Computed values

1. the reaction MoO2I2* → MoO2I* + I* on Mo(110) precovered with 8.9 C per nm², 1.12 nm² cell: harmonic transition-state theory on optB88-vdW//rev-vdW-DF2 (remark: the same calculation in rev-vdW-DF2 missed its lab check on clean surfaces' barriers; the surface itself rearranges; the layer rearranges into a higher form than its reference, and a lower one may exist; the layer has a lower arrangement that the search missed; may include a further rebuilding of the surface; the products may have a lower form, or attract) log10 of the backward rate constant in s⁻¹ (300 °C, per site at unit coverages) 12.7